DFT results

r2SCAN predicts that SnRh₄As₃ in Pm has a V_zz at the Sn nucleus of -11.5 ×10²¹ V/m² and an EFG asymmetry parameter η at the Sn site of 0.79.

r2SCAN gives Al2SiSe in I-42d a V_zz at the Se nucleus of 0.85 ×10²¹ V/m² and an EFG asymmetry parameter η at the Se site of 0.00.

r2SCAN gives ReCaN₃ in C2/c a V_zz at the Re nucleus of 13.9 ×10²¹ V/m², an EFG asymmetry parameter η at the Re site of 0.48, a Re quadrupolar coupling magnitude of 650 MHz and a highest NQR transition frequency for Re of 187 MHz.

r2SCAN gives PdAg2Au in I4/mmm a V_zz at the Pd nucleus of 1.77 ×10²¹ V/m², an EFG asymmetry parameter η at the Pd site of 0.00, a Pd quadrupolar coupling magnitude of 28.2 MHz, a highest NQR transition frequency for Pd of 8.47 MHz, a V_zz at the Ag nucleus of -2.61 ×10²¹ V/m² and an EFG asymmetry parameter η at the Ag site of 0.00.

r2SCAN predicts that CuPd₈Ca₃ in R3m has a V_zz at the Cu nucleus of -0.81 ×10²¹ V/m², an EFG asymmetry parameter η at the Cu site of 0.00, a Cu quadrupolar coupling magnitude of 4.29 MHz and a highest NQR transition frequency for Cu of 2.15 MHz.

r2SCAN gives Sc6SbAs2Se3 in C2/m a V_zz at the Sb nucleus of -0.95 ×10²¹ V/m², an EFG asymmetry parameter η at the Sb site of 0.65, a Sb quadrupolar coupling magnitude of 12.5 MHz, a highest NQR transition frequency for Sb of 3.51 MHz, a V_zz at the As nucleus of 0.49 ×10²¹ V/m² and an EFG asymmetry parameter η at the As site of 0.65.

r2SCAN predicts that V2WMo5 in I4/mmm has a V_zz at the V nucleus of 0.09 ×10²¹ V/m², an EFG asymmetry parameter η at the V site of 0.27, a V quadrupolar coupling magnitude of 0.110 MHz, a highest NQR transition frequency for V of 0.023 MHz, a V_zz at the W nucleus of 1.25 ×10²¹ V/m² and an EFG asymmetry parameter η at the W site of 0.00.

r2SCAN+rVV10 predicts that CH₃Cl₃Sn in Pnma has a V_zz at the Sn nucleus of -26.5 ×10²¹ V/m², an EFG asymmetry parameter η at the Sn site of 0.18, a V_zz at the C nucleus of 2.36 ×10²¹ V/m² and an EFG asymmetry parameter η at the C site of 0.01.

r2SCAN+rVV10 gives C12H11FeNO5S in P-1 a V_zz at the S nucleus of 14.6 ×10²¹ V/m², an EFG asymmetry parameter η at the S site of 0.46, a S quadrupolar coupling magnitude of 24.5 MHz and a highest NQR transition frequency for S of 12.7 MHz.

r2SCAN gives Fe₂Sr₂Ge₂C in C2/m a V_zz at the Ge nucleus of 11.1 ×10²¹ V/m², an EFG asymmetry parameter η at the Ge site of 0.49, a Ge quadrupolar coupling magnitude of 52.4 MHz, a highest NQR transition frequency for Ge of 8.56 MHz, a V_zz at the C nucleus of -3.07 ×10²¹ V/m² and an EFG asymmetry parameter η at the C site of 0.09.

r2SCAN gives Ru₂NdBa₃O₉ in P6₃/m a V_zz at the Ru nucleus of -9.85 ×10²¹ V/m², an EFG asymmetry parameter η at the Ru site of 0.07, a Ru quadrupolar coupling magnitude of 110 MHz and a highest NQR transition frequency for Ru of 32.8 MHz.

r2SCAN+rVV10 predicts that RhI₂Br in C2/m has a V_zz at the Rh nucleus of 1.63 ×10²¹ V/m², an EFG asymmetry parameter η at the Rh site of 0.57, a V_zz at the I nucleus of -66.3 ×10²¹ V/m², an EFG asymmetry parameter η at the I site of 0.25, an I quadrupolar coupling magnitude of 1102 MHz and a highest NQR transition frequency for I of 327 MHz.